First-principles data

In4NbO16Ta3 [No. 5] by MACE-MPA-0 (machine-learned potential) -> transverse speed of sound in a polycrystal 2.910 km/s, elastic Debye temperature 417.6 K
Y5LuRu4Ni2 [I4/mmm] by DFT (r2SCAN) -> transverse speed of sound in a polycrystal 2.470 km/s, elastic Debye temperature 306.9 K
Hg4Mg2SSe5 [No. 1] by DFT-PBEsol -> transverse speed of sound in a polycrystal 1.480 km/s, elastic Debye temperature 165.1 K
CoMo2Ta6W3 [No. 71] by EAM (force field) -> transverse speed of sound in a polycrystal 2.283 km/s, elastic Debye temperature 299.0 K